thermal ALD of Ir on Ir(211) from Ir(MeCp)(chd), then HCOOH, doses: 10 Pa for 2 s then 100 Pa for 10 s, with 5 s purges, chd: 1,3-cyclohexadiene
functional: a mean-field microkinetic model on r2SCAN+rVV10//rev-vdW-DF2 (worse than guessing on published processes)
remark: this model missed its lab check; every site acts as a step edge in the model; the precursor already loosens a ligand as it lands; the model has no sink for the precursor's carbon, so any that stays limits growth; no growth of Ir, with solid C favoured; that may be false, as this functional puts deposition too far uphill; not yet steady
net growth per cycle (GPC) of Ir at 200 °C: 0.12 atoms/nm²